When Sn knocked out of Ge at +1.5% strain is calculated with PBEsol with the dimer method, the barrier to recombination is 0.886 eV. We ran PBEsol with the dimer method on In knocked out of AlAs at +2.3% strain and found that its barrier to recombination is 0.219 eV. When Cd knocked out of GaP at −2.2% strain is calculated with PBEsol with the dimer method, the barrier to recombination is 0.441 eV. When a recoiling thallium atom in −0.2%-strained InP is calculated with PBEsol with the dimer method, the barrier to recombination is 0.274 eV.